{"formula": "a Si vacancy near the interface of HfO2/SiO2 on Si(001)", "case": "1.7 Å into the Si from interface 1, the upper (001) face of Si against SiO2, at a site bonded to 4 Si", "xc": "DFT-r2SCAN", "remark": "one site in one model; shallow levels aren't counted; a nearby site is lower; a lower state of another sort isn't counted; the defect moves or rebonds away from this site; includes a wider rearrangement of the stack", "stable charge state at the Si VBM [e]": 1, "equilibrium defect charge for the Fermi level at EC of Si [e]": -1}